Computed values

Calculations on CuNi4Nd (Cmmm) ((001) in-plane biaxial strain of -0.75%) with PBEsol (remark: doubtful: the run may have ended in a false, metastable or unconverged electronic or spin state) yield a DOS near EF (about ±0.2 eV) of 2.324 states/eV per atom, a spin polarization P close to the Fermi level of 76.04 % and a strain energy Es of 0.172 meV atom⁻¹.
With SevenNet-l3i5 (machine-learned potential), we obtain for AgSr2LiO4 (P4/mmm) a single-crystal elastic constant C44 of 27.28 GPa, a Voigt-Reuss-Hill Poisson ratio ν_VRH of 0.271, a vL (polycrystal) of 5.016 km s⁻¹, a transverse elastic wave velocity in the polycrystal of 2.813 km s⁻¹ and a Debye temperature derived from elastic moduli of 383.1 K.
Calculations on rhombohedral sulfur with r2SCAN (remark: doubtful) yield an electron band mass of 1.32 mₑ.
With PBEsol+DMFT, we obtain for La2NiHfO6 (R-3) (remark: not the ground state) a maximum long-time d-shell magnetic moment in the paramagnetic phase of 1.868 μ_B and a largest instantaneous d-shell moment m_inst of 1.908 μ_B.
Calculations on CsICl6 (R-3) with rSCAN yield a ΔEf of -0.8 eV atom⁻¹.
With r2SCAN, we obtain for ordered In0.25Al0.5Ga0.25Sb0.75As0.25 (Pm) ((001) in-plane biaxial strain of +1%) a strain energy Es of 1.966 meV atom⁻¹ and a mean in-plane stress (negative in compression) of 1.091 GPa.
With HISS, we obtain for Mn4WTa5 (P4/mmm) a calculated energy band gap of 0.0 eV.
With rev-vdW-DF2, we obtain for ordered In0.875Ga0.125Se0.5S0.5 (P3m1) (-0.75% [0001] uniaxial strain) a harmonic mean of the directional hole effective masses of 0.170 mₑ, a strain energy Es of 0.193 meV atom⁻¹ and a uniaxial tensile stress (negative in compression) of -0.254 GPa.